Computed values

[GGA-PBEsol] ordered In0.75Al0.25N in Pm, -1.5% biaxial strain in the (001) plane: harmonic average of the effective mass of holes over crystal directions = 0.175 m0, ΔE vs. the undeformed cell = 5.259 meV per atom, average of the two in-plane principal stresses (tension taken as positive) = -3.883 GPa
[GGA-PBE] Sr2HfPbO6 in Amm2: harmonic average of the effective mass of holes over crystal directions = 1.914 m0
[r²SCAN] ZrSi2N4 in Pm, -3.6% uniaxial strain along [010] (remark: doubtful): harmonic average of the effective mass of holes over crystal directions = 1.310 m0
[GGA-PBE] Ta2O5 in Cmmm, +1.6% uniaxial strain along [100], other dimensions held: harmonic average of the effective mass of holes over crystal directions = 2.156 m0
[GGA-PBE] ordered InGa0.5Al0.5O3 in R3: harmonic average of the effective mass of holes over crystal directions = 1.728 m0, modulus of rigidity (Hill average) = 79.18 GPa, polycrystalline Young's modulus (Hill) = 204.3 GPa, c11 = 320.2 GPa, c12 = 142.2 GPa
[GGA-PBEsol] ScBi2FeO6 in R3, -1% biaxial strain in the (0001) plane (remark: not the ground state; doubtful): harmonic average of the effective mass of holes over crystal directions = 2.847 m0
[TPSS] ordered Mg0.5Zn0.5SiN2 in Pc: harmonic average of the effective mass of holes over crystal directions = 1.138 m0
[TPSS] TiO2 in P6_222 (remark: doubtful): harmonic average of the effective mass of holes over crystal directions = 1.738 m0; vs lab value: TiO2 (anatase, I41/amd): hole mass 0.8 m_e